Simulation summary

compound & system & theory & remark & initial-state part of the Au 4f shift (relative to Au on Hf's site at charge -3) [eV] \\
\hline
m-hafnium oxide & Au atom occupying a Hf lattice site (AuHf), charge +1, atom: Au with 6 O at 1.97 to 2.11 Å, part of the defect & r2SCAN ΔSCF & such values missed their lab check, which had only other elements; the frozen core may make Au's shifts too large & 6.14 \\